According to DFT (LDA), the (11-20) surface of delafossite CuInO2 (R-3m) (10.1 Å film) has an EA of 4.98 eV. According to DFT-PBE, Hf1 S1 Si1 (P4/nmm, #129) has a Γ-point frequency of the computational cell's topmost phonon branch of 413.8 cm-1. At the rev-vdW-DF2 level, Br4 Pb1 Sn1 (C2/m, #12) shows a mean atomic volume of 34.9 Å³ per atom. At the MACE-MPA-0 (machine-learned potential) level, Nb3 Ni8 (C2/m, #12) shows a ΔEf of -0.26 eV/atom. According to DFT-PBE, a V_S× center in Ba1 S3 Ta1 (P6₃/mmc, #194) (30-atom cell, from the pure elements) has a formation enthalpy of 2.94 eV. At the DFT-r2SCAN level, a V_W× center in hP12-tungsten diboride (48-atom cell) shows an average outward relaxation of the first-neighbor shell around the defect of -0.050 Å and a largest displacement of a host atom of 0.102 Å. At the DFT-r2SCAN level, the Cu1 Ni1 Ru1(110) surface (I4mm, #107) (7.3 Å film) shows an average DOS within approximately ±0.2 eV of the Fermi level of 1.018 states/eV per atom, a spin polarization P close to the Fermi level of -2.27 % and a highest spin moment of any atom of 1.775 μ_B. According to SevenNet-l3i5 (machine-learned potential), a V_C× center (site 4 of 4) in C4 Hf2 Nb1 Ta1 (C2/m, #12) (32-atom cell, from the pure elements) has a formation enthalpy of 1.27 eV. According to DFT-PBE, the Hf2 Ni1 Ru1(110) surface (P4/mmm, #123) (4.5 Å film) has a mean distance to the closest neighbouring atom of 2.561 Å, a geometric slab thickness excluding atomic radii of 2.259 Å and a closest atom–atom distance of 2.543 Å. According to PET-MAD-S 1.6+D3(BJ) (machine-learned potential), GaAlPSb (R3m) (remark: without LO-TO splitting) has a highest Γ-point phonon frequency of 379 cm-1. According to DFT-r2SCAN, a Hᵢ× center in Hf3 Se10 Zr2 (P3̄m1, #164) (45-atom cell) (remark: doubtful) has a total spin magnetic moment of the cell of 0.329 μ_B and a highest spin moment of any atom of 0.037 μ_B. According to PBE+D3(BJ), a sheet of InTe (R3m) (2 layers) has an energy of cleavage of 0.33 J m⁻².